Computed values

clean Ru(0001), reaction MoO2Cl2 → MoOCl2* + O* at a full inhibitor layer of butanethiol (bound by BuSH → C4H9S* + ½ H2; 5.7 per nm²), less one molecule per cell,, 1.57 nm² periodic slab model | r²SCAN+rVV10 (remark: the inhibitors move aside, over an unknown barrier) | partial charge of the reacting Ru atom at the transition state from Bader analysis 0.24 e | partial charge of the reacting Mo atom at the transition state from Bader analysis 1.81 e | partial charge of the reacting O atom at the transition state from Bader analysis -1.02 e
a parallel bilayer of Bi2Se3 on InSe midway between AbbA BcAbC and AbbA CaBcA stacking, sites lettered from the bottom, anions in capitals, strained to a common lattice | HSE06-D3(BJ) on r²SCAN+rVV10 geometries (remark: not checked against measurements; sensitive to the layer spacing, which this method didn't relax) | energy relative to AbbA BcAbC stacking 32.66 meV per unit cell
alpha-quartz SiO2 (space group P3221), vacancy of Si, charge -4 | r2SCAN | q_Bader(O) for one atom 4.8 Å from the defect center (lower of 2 distinct values at this distance) -1.62 e | q_Bader(O) for one atom 4.8 Å from the defect center (higher of 2 distinct values at this distance) -1.56 e | Bader charge of one Si atom 5.2 Å from the defect center 3.21 e | Bader charge of one O atom 5.7 Å from the defect center -1.61 e | Bader charge of one O atom 5.9 Å from the defect center -1.60 e | Bader charge of one Si atom 6.0 Å from the defect center 3.18 e
the gas-phase dissociative ionization e⁻ + Rh(SiH3)(CO)2 → Rh(SiH3)(CO)⁺ + CO + 2 e⁻ | ωB97M-V//ωB97X-D3(BJ) (remark: not checked against measurements) | thermodynamic threshold energy at 0 K 9.06 eV